Calculated properties

Rb3As2Br9 (P-3m1) by HSE06 hybrid DFT => calculated energy band gap 2.45 eV
Cs3In2NbSn3 (Cmcm, no. 63) by r2SCAN meta-GGA => volume 41.5 Å³ per atom
Na2NiO4Ti (P2/c, no. 13), element: Na by r2SCAN meta-GGA => binding energy averaged over all Na atoms in the crystal 3.33 eV per atom, average voltage for full Na extraction 3.33 V, (V_filled − V_empty)/V_empty for Na insertion 27.4 %, decomposition energy after full sodium extraction (negative if stable) 166 meV per atom, specific energy as a positive electrode material in sodium cells 826 Wh/kg
O48Pr4Ra9W11 (P1, no. 1) by r2SCAN meta-GGA => bulk modulus B_0 67 GPa
Rb2NiF6 (P-3m1) by r2SCAN meta-GGA => formation enthalpy -2.48 eV per atom
CaGa2Ir3 (P6/mmm, no. 191) by r2SCAN meta-GGA => net magnetization 0.00 Bohr magnetons per atom
SiH3Cl (P21/c) by r2SCAN+D4 => calculated smallest valence-to-conduction band separation at the same k-point 6.13 eV
MoNaO3 (P-1, no. 2) by r2SCAN+U => mass density 4.88 g/cm^3, formation energy ΔE_cp relative to the most competing phases 59 meV per atom, DOS(E_F) 0.10 per eV per atom
N3NbSi (P3m1, no. 156) by r2SCAN+rVV10 => mass density 4.67 g/cm^3, cohesive energy E_c 6.22 eV per atom
Sc3Ni2PdAl3 (P-62m) by r2SCAN meta-GGA => mass density 4.94 g/cm^3, formation energy ΔE_cp relative to the most competing phases 32 meV per atom, cohesive energy E_c 4.72 eV per atom, DOS(E_F) 0.73 per eV per atom
Cu2GeS4Zn (P-42c, no. 112) by r2SCAN meta-GGA => formation enthalpy -0.55 eV per atom
H17La3Ni10 (P-31m, no. 162) by r2SCAN meta-GGA => formation enthalpy -0.35 eV per atom
TlAgSe (Pnma) by HSEsol => calculated smallest valence-to-conduction band separation at the same k-point 1.10 eV, calculated energy gap including spin-orbit interaction 0.84 eV, mass density 9.14 g/cm^3, formation energy ΔE_cp relative to the most competing phases -17 meV per atom; vs measured: density = 8.93 g/cm³ (TiNiSi type, X-ray diffraction)
CuTiBr6 (P-1) by r2SCAN+rVV10 => mass density 3.96 g/cm^3, formation energy ΔE_cp relative to the most competing phases 74 meV per atom, cohesive energy E_c 3.16 eV per atom
BePd3Sc3Si2 (P-62m, no. 189) by r2SCAN meta-GGA => bulk modulus B_0 133 GPa
ordered W0.5Mo0.5Pt (Pmm2, no. 25), without spin polarization by r2SCAN meta-GGA => mass density 18.31 g/cm^3, cohesive energy E_c 6.54 eV per atom, DOS(E_F) 0.65 per eV per atom
Y2H5Cl (R3m) by HSE06 hybrid DFT => calculated energy band gap 1.54 eV
Li5S2Se (C2/m, no. 12) by r2SCAN meta-GGA => net magnetization 0.00 Bohr magnetons per atom
K6AsI3 (R-3) by DFT (PBE) => net magnetization 0.00 Bohr magnetons per atom
B2Co (P6/mmm, no. 191) by DFT (PBE) => formation enthalpy 0.01 eV per atom
CI2Y2 (R-3m, no. 166) by r2SCAN+rVV10 => mass density 5.47 g/cm^3, formation energy ΔE_cp relative to the most competing phases -12 meV per atom, cohesive energy E_c 5.07 eV per atom
CaPt3S4 (Pm-3n, no. 223) by HSE06 hybrid DFT => calculated smallest valence-to-conduction band separation at the same k-point 0.44 eV
Ni6P (Pmmn, no. 59) by DFT (PBE) => formation enthalpy -0.13 eV per atom
Li3V2O5 (C2/m) by r2SCAN+U => mass density 3.95 g/cm^3, formation energy ΔE_cp relative to the most competing phases 29 meV per atom